DFT results

* bare tungsten(110), tetrakis(dimethylamido)hafnium adsorbed on a full inhibitor layer of 2,2,6,6-tetramethyl-3,5-heptanedione (enol) (bound by Hthd → C11H19O2* + ½ H2; 1.3 per nm²), less one molecule per cell,, lateral cell area: 1.48 nm²: r2SCAN+rVV10 shortest Hf–W distance between the molecule and the surface (Hf in the molecule, W in the surface) 2.93 Å, h(Hf) of the precursor above the uppermost heavy atom of the unperturbed layer -1.8 Å, sum of the Bader net atomic charges over the adsorbed molecule -0.35 e